Simulation summary

Crystal, Space group, System, Functional, Remark, Surface energy [J/m2], measured
CoCu, P2/m, "(0 0 1) face, thickness t = 6.1 Å", MEAM (force field), -, 1.41, -
ordered Ta0.5Nb0.5N, P-6m2, "(11-20) face, thickness t = 5.9 Å", DFT-PBEsol, -, 2.86, -
ordered Mg0.5Zn0.5Se, P3m1, "(11-20) face, thickness t = 8.2 Å", AM05, -, 0.36, -
bcc elemental iron, -, "(0 0 1) face, thickness t = 7.0 Å", WC, doubtful: it includes the strain energy of another functional's geometry, 2.99, Fe (Im-3m): mean surface energy 2.1 J/m² (generally measured just below the melting point)
ordered Ta0.2Nb0.8N, I4/m, "(0 0 1) face, thickness t = 4.3 Å", DFT-PBE, doubtful: it includes the strain energy of another functional's geometry, 1.04, -
CuAu, C2/m, "(0 1 0) face, thickness t = 5.5 Å", EAM (force field), -, 1.44, -
Sc4AlInN6, C2/m, "(010) surface, 9.4 Å film", DFT (LDA), doubtful: it includes the strain energy of another functional's geometry, 2.84, -
LaY, R3m, "(11-20) face, thickness t = 5.5 Å", DFT-PBEsol, doubtful: it includes the strain energy of another functional's geometry, 1.18, -
tetragonal tungsten silicide, -, "(1 1 0) face, thickness t = 11.4 Å", PET-OMat-S (machine-learned potential), -, 2.04, -
gold, Fm-3m, "(1 1 1) face, thickness t = 4.7 Å", DFT-PBEsol, -, 1.00, Au (Fm-3m): mean surface energy 1.4 J/m² (solid-vapor)
wurtzite ZnS, P63mc, "(10-10) surface, 6.6 Å film", PET-OMAD-S+D3(BJ) (machine-learned potential), -, 0.72, -
SrSnP, P4/nmm, "(1 0 0) face, thickness t = 10.8 Å", PET-OMAD-S (machine-learned potential), -, 0.72, -
NbWSi4, C2/m, "(1 0 0) face, thickness t = 16.1 Å", SevenNet-l3i5 (machine-learned potential), -, 1.58, -
magnesium germanium nitride, P3m1, "(11-20) face, thickness t = 8.0 Å", SCAN, doubtful: it includes the strain energy of another functional's geometry, 1.32, -
InGaO3, R3c, "(11-20) face, thickness t = 10.5 Å", DFT-PBEsol, -, 1.28, -
CrFeCoZn, F-43m, "(1 1 0) face, thickness t = 4.1 Å", DFT-PBEsol, -, 2.00, -